PET-MAD-S 1.6 (machine-learned potential) gives I4 K2 Na1 Rb1 in P2/m (remark: without LO-TO splitting) a top optical phonon of 132 cm-1.
DFT-PBEsol gives Cd2 Ge2 P3 Sb1 in C2 (remark: without LO-TO splitting) a top optical phonon of 362 cm-1.
DFT (r2SCAN) gives Au3AgZn4 in R-3m (remark: without LO-TO splitting) a top optical phonon of 159 cm-1.
DFT (r2SCAN) gives Zn6SeTe5 in R3 (remark: without LO-TO splitting) a top optical phonon of 193 cm-1.
HSE03 predicts that Mo3 V1 in Immm (remark: without LO-TO splitting) has a top optical phonon of 300 cm-1.
DFT (r2SCAN) predicts that Bi3 O2 Sb1 Te4 in Cm (using the Bi3SbO2Se4 cell parameters) (remark: without LO-TO splitting) has a top optical phonon of 511 cm-1.
DFT (r2SCAN) predicts that Ag2CdSiSe4 in I-42m (remark: without LO-TO splitting) has a top optical phonon of 407 cm-1.
DFT-PBEsol predicts that KTaO3 in Pm-3m (-2.4% uniaxial strain along [001]) (remark: without LO-TO splitting) has a top optical phonon of 610 cm-1. As measured, unstrained KTaO3 (cubic perovskite, Pm-3m) has a highest zone-centre phonon of 838 cm⁻¹ (295 K, infrared reflectance).
DFT-PBEsol gives Al2 Au1 Pd1 Ta2 in C2/m (remark: without LO-TO splitting) a top optical phonon of 491 cm-1.
PET-OMAD-S (machine-learned potential) predicts that Ag3 Bi6 Ni2 Pt1 in R-3 (+1% equibiaxial strain in (0001), other strain components zero) (remark: without LO-TO splitting) has a top optical phonon of 168 cm-1.
DFT (r2SCAN) predicts that Nb1 O4 Rb3 in Imm2 (remark: without LO-TO splitting) has a top optical phonon of 841 cm-1.
DFT-PBEsol predicts that CrB-type vanadium monoboride (under uniaxial strain of -2.4% in the [010] direction, other dimensions fixed) (remark: without LO-TO splitting) has a top optical phonon of 807 cm-1.
DFT (r2SCAN) gives Al1 In3 N1 Sb3 in Amm2 (+1.5% shear, axes [010] and [001]) (remark: without LO-TO splitting) a top optical phonon of 448 cm-1.
DFT-PBEsol predicts that C6 Mg1 N6 O6 Sr2 in R-3 (remark: without LO-TO splitting) has a top optical phonon of 1555 cm-1.
hybrid DFT (HSE06) predicts that Al3 Cu2 in P-3m1 (+1.2% shear, axes [11-20] and [0001]) (remark: without LO-TO splitting) has a top optical phonon of 348 cm-1.
DFT (r2SCAN) predicts that Ac1 Lu1 Na2 Te4 in P2/m (remark: without LO-TO splitting) has a top optical phonon of 157 cm-1.
r²SCAN+D3(BJ) gives Br1 I2 in C2 (+2% uniaxial strain parallel to [010]) (remark: without LO-TO splitting) a top optical phonon of 167 cm-1.
hybrid DFT (HSE06) predicts that As2 Be1 Mg1 P2 Sn2 in P1 (biaxial ε∥ = +1%, (001) plane) (remark: without LO-TO splitting) has a top optical phonon of 520 cm-1.
PET-OMAD-S (machine-learned potential) gives LaYGaSi in F-43m (remark: without LO-TO splitting) a top optical phonon of 218 cm-1.
PET-OMAD-S (machine-learned potential) predicts that Fe3 La2 Si6 Y1 in C2/m (+1.12% shear, axes [100] and [010]) (remark: without LO-TO splitting) has a top optical phonon of 392 cm-1.
hybrid DFT (HSE06) predicts that CV2 in P-3m1 (-1.2% uniaxial strain along [11-20]) (remark: without LO-TO splitting) has a top optical phonon of 724 cm-1.
DFT (r2SCAN) predicts that Cd1 Rb2 Se4 Th1 in P2/m (remark: without LO-TO splitting) has a top optical phonon of 177 cm-1.
DFT (r2SCAN) predicts that Al4NAs3 in Amm2 (+3% biaxial strain in the (010) plane) (remark: without LO-TO splitting) has a top optical phonon of 556 cm-1.
CHGNet 0.3.0 (machine-learned potential) predicts that VPt3 in Pm-3m (-1.5% uniaxial strain along [001]) (remark: without LO-TO splitting) has a top optical phonon of 147 cm-1.